{"formula": "non-crystalline SiO2 with 1 mol of OH per 6 mol of Si (simulation cell Si36O75H6)", "case": "reaction Si-OH + H2S → Si-SH + H2O of one molecule with one Si-OH bond, local environment of one typical 1.62 Å bond: 4 O around the attacked Si, 1 H and 1 Si on the leaving O, whose remaining bond makes 114° with that bond", "xc": "transition-state theory on r2SCAN+rVV10", "remark": "not checked against measurements; the glass is a bond-switching model; may be several orders of magnitude too high; the highest of 2 saddles; no tunnelling or back reaction", "log10 of the first-order rate constant in s⁻¹ at 25 °C for a molecule adjacent to the bond": -21.5, "log10 per-bond rate (s⁻¹, equilibrated with 1 bar of gas, 25 °C)": -22.0}
{"formula": "outward F diffusion at the N-terminated (10-11) surface of ε-TaN", "case": "1.2 × 10¹⁴ F atoms/cm², migration from the most favorable site 2.15–4.3 Å deep to the most favorable one no deeper than 2.15 Å", "xc": "RPBE + harmonic transition-state theory on rescaled rev-vdW-DF2 geometries and vibrations", "remark": "not checked against measurements; the saddle leads to a state with a displaced host atom", "log10 k (k in s⁻¹) at 200 °C": -9.7, "log10 k (k in s⁻¹) at 300 °C": -5.7, "log10 k (k in s⁻¹) at 400 °C": -2.9}
{"formula": "outward H diffusion at stepped Ru(10-15)", "case": "10 H per cell (9.9 nm⁻²), the most weakly bound one diffusing out from its most stable site within 2.15 Å depth to the most stable surface site while the others stay on the surface, no tunneling", "xc": "rev-vdW-DF2 + harmonic transition-state theory", "remark": "not checked against measurements", "log10 k (k in s⁻¹) at 200 °C": 8.8, "log10 k (k in s⁻¹) at 300 °C": 9.6, "log10 k (k in s⁻¹) at 400 °C": 10.1}
{"formula": "outward migration of hydrogen at W(100)", "case": "1.2 at./nm² of H, subsurface-to-surface migration between the most stable sites, starting depth up to 2.15 Å, not corrected for tunneling", "xc": "BEEF-vdW + harmonic transition-state theory on rescaled rev-vdW-DF2 geometries and vibrations", "remark": "the same calculation in rev-vdW-DF2 missed its lab check; almost no barrier, so only a formal rate", "log10 k (k in s⁻¹) at 200 °C": 13.0, "log10 k (k in s⁻¹) at 300 °C": 13.1, "log10 k (k in s⁻¹) at 400 °C": 13.1}